Within DFT-r2SCAN, the (02-1) surface of CoNi7Si8 [P-1] (treated as non-magnetic) is found to have an E_vac − E_F of 5.0 eV.

NaLiNd7Al3O16 [Cm] was studied in DFT-r2SCAN, where its bulk modulus equals 154 GPa.

Within r2SCAN+rVV10, CsRbNi12In14 [P2/m] is found to have a Wulff shape elongation of 1.01, a flatness of the equilibrium crystal shape of 9.03, an area fraction of the dominant facet family in the Wulff shape of 83 %, a weighted surface energy γ̄ (Wulff shape) of 0.30 J/m² and a sphericity of the Wulff shape of 0.46.

Within DFT-r2SCAN, Gd16CoSi7O40 [P1] is found to have a volume of 13 Å³ per atom.

Within DFT-HSE06, Si(SO4)2 [P21/c] is found to have a theoretical E_g of 6.7 eV.

Mn2InTaO6 [R3] was studied in r2SCAN+U, where its net magnetic moment μ equals 0.0 μB per atom.

Within DFT-r2SCAN, IrSiTe [Pbca] (elements: metals) is found to have a lowest antisite pair formation energy of 1.60 eV.

Within r2SCAN+rVV10, Mg4In15Bi [P4/mmm] is found to have a Wulff shape elongation of 1, a flatness of the equilibrium crystal shape of 1.2, a weighted surface energy γ̄ (Wulff shape) of 0.51 J/m² and a formation energy at a particle size of 5 nm of 0.065 eV/atom.

Ba4Sn3O10 [Cmce] was studied in DFT-r2SCAN, where its bulk modulus equals 89 GPa.

AlSi12C12NH [P-3m1] was studied in r2SCAN+rVV10, where its theoretical minimum vertical gap of the isolated monolayer minus its band gap equals 0.03 eV, its isolated-layer ionization energy IE (work function if metallic) equals 1.27 eV, its ΔE_vac across an isolated layer equals 0.00 eV, its theoretical band gap increase from bulk to freestanding monolayer equals 0.21 eV and its net sheet magnetisation of a free-standing layer equals 0 μB per nm².

Within DFT-r2SCAN, the (20-1) surface of Pb15NiS32 [C2] (no spin) is found to have a specific surface energy of 0.3 J/m².

Within DFT-r2SCAN, V2W10N13 [P4/mbm] is found to have a bulk modulus of 342 GPa.